## Al(CH3)3* → Al(CH3)2* + CH3* on rhodium(111) with a preadsorbed acac layer of 1.9 acac per nm², 1.57 nm² cell, acac: acetylacetonate
harmonic transition-state theory on RPBE//rev-vdW-DF2 results
remark: may be too fast, as any rise to the separated fragments isn't counted
log10 of the reactive uptake coefficient at 300 °C, excluding site blocking by the layer: -6.5

## otherwise H-passivated Si(001)-(2×1) surface, band of the rock of CH3 bonded to Si (2 modes per cell) at the reacting site after the step SiH3CH3(g) → SiH3* + CH3* (at the two atoms of one dimer (bare Si and bare Ge)), cell area 2.4 nm²
PBEsol results
remark: not checked against measurements; the product may have lower forms
IR band intensity per simulation cell (electric field along the surface normal): 0.3 km/mol

## O-site C with added F close to the a-SiO2/a-InGaZnO4 interface, in the amorphous InGaZnO4, 4.0 Å away from interface 1
TASK results
remark: one site in one model; the glass itself may hold the carrier; includes a wider rearrangement of the stack; an unsure charge correction; the same calculation in HSE06 missed its lab check
trap energy ET − EV for the +5/+3 transition, with respect to the a-InGaZnO4 valence band: 2.31 eV

## trigonal Te, interstitial Mg, chemical potentials referenced to the elemental phases
HSE06 results
remark: an unsure finite-size correction; a lower state may be missing; not checked against measurements
defect formation enthalpy with the Fermi energy at midgap: -0.24 eV

## β-Si3N4(10-10) surface with 4.5 NH2 groups and 4.5 NH groups per nm², etch step (*N)2Si(OH)2 + H2O(g) + H2O(g) → (*N)Si(OH)3 + *NH + H2O(g) (H2O breaking the Si-N back bond, with a second H2O as the proton's relay; once the site has reacted with 1 H2O), 1.32 nm² surface cell
r2SCAN+rVV10 results
remark: not checked against measurements; a better way to the gas may need less
E_des of the gaseous product: 0.50 eV

## reactant complex of the gas-phase oxidative addition MoHCp(CO)2 + HI → MoH2CpI(CO)2, singlet state
ωB97X-D3(BJ) results
I-H internuclear distance for the bond broken in going from reactants to products: 1.62 angstrom
MBO of the I–H bond that breaks in the reaction: 0.94
Mo-I internuclear distance for the bond formed in going from reactants to products: 2.73 angstrom
Mo–I Mayer BO (bond made in the reaction): 0.61
Mo-H internuclear distance for the bond formed in going from reactants to products: 3.53 angstrom
Mo–H Mayer BO (bond made in the reaction): 0.00

## short-circuited NbN(111)/Hf0.5Zr0.5O2(001)/NbN(111) capacitor with a polar Pca2_1 film and Nb-terminated electrodes, 8 cation layers, ordered alloy, rock-salt NbN strained to match the film, abrupt interfaces, single domain, polarization referenced to cubic fluorite
PBEsol on r2SCAN+rVV10 geometries results
remark: the same calculation in HSE06 missed its lab check; an electrode reconstructed; a band edge may be pinned at the Fermi level; electrons in the film probably pin an interface's barrier
electron Schottky barrier height with polarization pointing toward the interface: 0.34 eV

## α-Al2O3, pair made of Zn replacing Al and C replacing O, charge +1, atom: C with 2 O at 1.56 to 1.57 Å, 1 Zn at 2.01 Å and 2 Al at 2.02 to 2.16 Å, part of the defect
r2SCAN ΔSCF results
remark: such values missed their lab check; less sure, as charge may have moved towards the hole
C 1s binding energy minus that of carbon substituting for aluminum in charge state +1: -5.62 eV
final-state contribution to the C 1s core-level shift relative to C on the Al site in charge state +1: -0.52 eV